Simulation summary

At the r2SCAN ΔSCF on r2SCAN+rVV10 geometries level, an N atom (in C8H27HfN4; bonded to 2 C and Hf) of reacted Hf(NMe2)4 (turned into C8H27HfN4 (with H3 from the slab, on O)) on (111) surface of TiN with a full oxygen overlayer where the next nitrogen layer would lie and hydrogen on every third oxygen atom (adsorption density 0.62 nm⁻²) (remark: its lab check passed, but had no case like this; an idealized termination; other products may be lower) shows an initial-state N 1s chemical shift referenced to the substrate signal of 0.69 eV.